Crystal	Symmetry	Case	Functional	Remark	⁹⁵Mo quadrupolar coupling constant CQ [MHz]
wurtzite GaN	P63mc	interstitial Mo, charge +1, spin 1/2, about C3v symmetry, nucleus: Mo with 6 N at 2.25 to 2.36 Å and 6 Ga at 2.30 to 2.69 Å, part of the defect and with the most spin	PBEsol on HSE06 geometries	not checked against measurements	-4.17